First-principles data

LDA run on Zr3Ag2AuAl3 (P-62m), on the lattice of Zr3Rh2AuAl3 finished: density of states within about 0.2 eV of the Fermi level = 0.557 states/eV per atom
PBEsol run on TiRuNiAl (F-43m) finished: density of states within about 0.2 eV of the Fermi level = 0.736 states/eV per atom, mean Fermi velocity = 3.295 10⁵ m/s
HSE06 run on TiP4 (C2/m) finished: density of states within about 0.2 eV of the Fermi level = 0.405 states/eV per atom
optB88-vdW run on Ta2Si3C4Ge (I-4m2), -4.5% biaxial strain in the (110) plane finished: density of states within about 0.2 eV of the Fermi level = 0.540 states/eV per atom